Computed values

DFT (r2SCAN) predicts that rhombohedral Ag1 Ge1 P1 S1 [#160] has an a-axis length of 3.817 Å, a c of 20.35 Å, a density of 4.725 g cm⁻³, a mean nearest-neighbor separation of 2.268 Å and an Ag–neighbour distance averaged over the 4 closest atoms of 2.500 Å.
DFT (r2SCAN) gives an iron-for-magnesium substitution (4-fold site) in hexagonal Mg2 Mo3 O8 [#186] (1 out of 4) (remark: doubtful: this method may have relaxed the cell to another structure than the given one) an a-axis length of 5.742 Å, a c of 10.38 Å, a doped-site bond distance d_avg, averaged over the 4 nearest neighbours of 1.866 Å and a relative change in volume per atom of 0.064 %.
DFT (r2SCAN) gives a gallium-for-tin substitution in tetragonal Rh1 Sn2 [#140] (1 out of 16) an a-axis length of 6.417 Å, a c of 5.667 Å, a doped-site bond distance d_avg, averaged over the 15 nearest neighbours of 3.191 Å and a relative change in volume per atom of -1.280 %.
DFT (r2SCAN) predicts that a thallium-for-indium substitution (site 2 of 3) in orthorhombic Ag1 Ba2 In4 Pd3 [#21] (1 out of 12) has an a-axis length of 6.938 Å, a b-axis lattice constant of 6.950 Å, a c of 10.51 Å, a doped-site bond distance d_avg, averaged over the 4 nearest neighbours of 2.819 Å and a relative change in volume per atom of 0.373 %.
DFT (r2SCAN) gives monoclinic Ir8 Ni2 V1 [#12] an a-axis length of 13.58 Å, a b-axis lattice constant of 3.783 Å, a c of 6.000 Å, a density of 19.10 g cm⁻³, a mean nearest-neighbor separation of 2.635 Å and a β (conventional cell) of 105.8 degrees.
DFT (PBEsol) gives a nickel-for-platinum substitution (11-fold site) in trigonal diplatinum silicide [#157] (1 out of 18) an a-axis length of 6.463 Å, a c of 3.534 Å, a doped-site bond distance d_avg, averaged over the 11 nearest neighbours of 2.711 Å and a relative change in volume per atom of -0.970 %.
DFT (r2SCAN) gives an antimony-for-silicon substitution in trigonal Ge2 Si1 Ti6 [#157] (1 out of 6) an a-axis length of 6.906 Å, a c of 3.538 Å, a doped-site bond distance d_avg, averaged over the 9 nearest neighbours of 2.690 Å and a relative change in volume per atom of 1.181 %.
DFT (r2SCAN) gives Au substituting for Cd (site 1 of 7) in Cd7HgSe7Te [P3m1] (1 in 21) an a-axis length of 4.364 Å, a c of 28.67 Å, a doped-site bond distance d_avg, averaged over the 4 nearest neighbours of 2.609 Å and a relative change in volume per atom of -0.605 %.
DFT (r2SCAN) gives a zinc-for-arsenic substitution in monoclinic As1 Ni5 [#12] (1 out of 6) an a-axis length of 4.985 Å, a b-axis lattice constant of 6.968 Å, a c of 7.557 Å, a doped-site bond distance d_avg, averaged over the 8 nearest neighbours of 2.501 Å and a relative change in volume per atom of -0.729 %.
DFT (r2SCAN) predicts that a silver-for-silicon substitution in stannite-type Cu2HgSiTe4 (1 out of 5) has an a-axis length of 6.132 Å, a c of 11.98 Å, a doped-site bond distance d_avg, averaged over the 4 nearest neighbours of 2.714 Å and a relative change in volume per atom of 0.561 %.
r²SCAN+D3(BJ) gives Cd substituting for Pt in 1T-PtSe2 [P-3m1] (1 in 9) an a-axis length of 3.772 Å, a c of 5.056 Å, a doped-site bond distance d_avg, averaged over the 6 nearest neighbours of 2.727 Å and a relative change in volume per atom of -1.162 %.
hybrid DFT (HSE06) predicts that monoclinic Ga1 La2 N3 [#15] has an a-axis length of 5.707 Å, a b-axis lattice constant of 10.91 Å, a c of 11.95 Å, a density of 6.973 g cm⁻³, a mean nearest-neighbor separation of 2.120 Å and a β (conventional cell) of 93.52 degrees. When Ga1 La2 N3 (phase not stated) is measured, the density is 6.97 g/cm³ (167 K, calculated from X-ray cell).